Computed values

crystal & symmetry & case & method & remark & result \\
\hline
clean amorphous InGaZnO$_{4}$ & - & surface Ga atom (bonded to 3 O, and to N of the adsorbate; 1.0 Å below the adsorbate-free surface's top heavy atom) beside reacted Ta(NMe2)5 (split into C8H24N4Ta (on Ga and O) and C2H6N (on Ga)), surface coverage 0.86 nm⁻² & r2SCAN+rVV10 & one small patch, and a learned potential made the glass; other products may be lower & shortest Ga–O bond 1.79 angstrom; Ga-O bond length (max) 1.93 angstrom; substrate–adsorbate bond distance d(Ga–N) 1.92 angstrom \\
cubic silver & Fm-3m & V replacing Ag at the coherent twin interface with (111) twin plane & r2SCAN & - & Bader charge on V at the site closest to the fault plane 0.94 e; d$_{min}$(V–X) at the site nearest the fault plane, X = any neighboring atom 2.895 angstrom; Bader charge of V far from the fault 0.94 e; nearest-neighbor distance of V far from the fault 2.893 angstrom; defect relaxation volume away from the fault, in the bulk-like region -0.9 Å³ \\
gas-phase reaction Si(tBu)F3 → SiHF3 + Me2C=CH2 & - & - & r2SCAN-D4//PBE0-D3(BJ) & not checked against measurements & ΔH‡ (298 K), one step 322.6 kJ mol⁻¹ \\
solid Co(C13H14) (C13H14 has SMILES c1c[cH-]c(CCCc2ccc[cH-]2)c1) & - & molecular crystal, space group Pc, 2 formula units per primitive cell & rev-vdW-DF2 & - & mean bond length ⟨d(Co–C)⟩ 2.090 angstrom; nearest C–H distance between neighboring molecules 2.68 angstrom; intermolecular d$_{min}$(C···C) 3.32 angstrom; intermolecular d$_{min}$(H···H) 2.29 angstrom; nearest Co–C distance between neighboring molecules 4.07 angstrom \\
H-transfer step from adsorbed CH$_{3}$CH(CH$_{3}$)CH(CH$_{3}$)CH$_{3}$ to the Ru(10-11) surface, CH$_{3}$CH(CH$_{3}$)CH(CH$_{3}$)CH$_{3}$* → CH$_{3}$CH(CH$_{3}$)C(CH$_{3}$)CH$_{3}$* + H* & - & - & harmonic transition-state theory on rev-vdW-DF2 & this method missed its lab check on barriers & log10 of the forward rate coefficient in s⁻¹ at 200 °C 5.2; log10 of the forward rate coefficient in s⁻¹ at 300 °C 6.4; log10 of the forward rate coefficient in s⁻¹ at 400 °C 7.3; base-10 logarithm of the per-site reverse rate constant in s⁻¹ at 300 °C and unit coverages 5.3; log10 of the probability of reaction per surface impingement from the gas at 300 °C -2.9 \\
gas-phase ion-pair formation e⁻ + ZrCpMe3 → ZrCpMe2⁺ + CH3⁻ + e⁻ & - & - & r2SCAN-D4//ωB97X-D3(BJ) & not checked against measurements & minimum energy thermochemically required for the reaction at 0 K 8.89 eV \\
strontium-doped ZrO$_{2}$ in the polar Pca2_1 phase, Sr on 6.25% of cation sites with compensating V_O on 3.12% of O sites & - & (001) epitaxial film, +2% biaxial strain, alloy modeled by one Zr$_{30}$Sr$_{2}$O$_{62}$ SQS & LDA & not checked against measurements & a-axis length 5.338 angstrom; b-axis lattice parameter 5.122 angstrom; c 5.013 angstrom \\
reaction of CrO$_{2}$Cl$_{2}$ with SiH$_{4}$ to form CrO$_{2}$(SiH$_{3}$)Cl and HCl in the gas phase & - & - & PBE0-D3(BJ)//ωB97X-D3(BJ) & not checked against measurements; a species has a lower, rearranged form & ΔH of reaction at 298 K 38.5 kJ mol⁻¹ \\
cubic indium oxide & - & C–C complex (C$_{\mathrm{O}}$–C$_{\mathrm{O}}$), charge +4, C1 symmetry, atom: the defect's C nearest to C, with 1 C, 3 In and 2 O as neighbours & r2SCAN & further local modes may be missing & maximum eigenvalue of the atom's 3×3 on-site Hessian block (all other atoms frozen) 44.2 eV/Å²; intermediate principal value of the onsite force-constant tensor Φ$_{ii}$ (all other atoms clamped) 23.9 eV/Å²; on-site force constant along the softest direction (all other atoms fixed) 10.3 eV/Å² \\
TiN(111) capped with a complete NH layer in place of the next N layer & - & reaction N-H* + Ru(EtCp)2 → N-Ru(EtCp)* + EtCpH (Ru(EtCp)2 = bis(ethylcyclopentadienyl)ruthenium), cell footprint 0.93 nm² & RPBE//r2SCAN+rVV10 & r2SCAN+rVV10 missed its lab check on barriers; a structure isn't fully relaxed; crowded by its periodic images; the path was followed in a higher electronic state & transition-state energy relative to the adsorbed state 3.76 eV; ΔE‡ relative to the separated reactants 4.20 eV \\
Al(N(CH$_{3}$)$_{2}$)(CH$_{3}$)$_{2}$ on the Al-terminated Al$_{3}$Ta(110) surface & - & - & detailed balance with unit sticking on rev-vdW-DF2 & this method missed its lab check on binding energies; some starts fell apart, so it may be short-lived & common logarithm of the desorption rate coefficient k$_{des}$ in s⁻¹ at 200 °C -0.3; common logarithm of the desorption rate coefficient k$_{des}$ in s⁻¹ at 300 °C 3.1; common logarithm of the desorption rate coefficient k$_{des}$ in s⁻¹ at 400 °C 5.5 \\
Si(110) surface with all other sites capped by H & - & band of the symmetric B-H stretch of BH2 bonded to Si (one mode per cell) at the reacting site after the step BH3(g) → BH2* + H* (at two bonded surface atoms (bare Si and bare Si)), cell covering 1.3 square nanometres & PBEsol & the product may have lower forms & mean bond distance of the stretching bonds 1.206 angstrom \\